Simulation summary

[r²SCAN] monoclinic ordered AgGa0.75Al0.25 (C2/m, monoclinic): mean Bader basin volume (Ag) = 18.3 Å³, mean Bader basin volume (Ga) = 16.5 Å³, mean Bader basin volume (Al) = 12.4 Å³
[r²SCAN] trigonal La2MgCu3 (P-3m1, trigonal): mean Bader basin volume (La) = 23.3 Å³, mean Bader basin volume (Mg) = 8.0 Å³, mean Bader basin volume (Cu) = 25.1 Å³